DFT results

crystal	symmetry	theory	formation energy per atom [eV per atom]
SnGe12Si3	No. 156	GGA-PBEsol	0.0
Zr2LaSrO6	No. 121	GGA-PBEsol	-3.3
Ir3Rb2CsS6	No. 8	HSE	-0.8
MgGa2Te4	P-42m	HSE	-0.6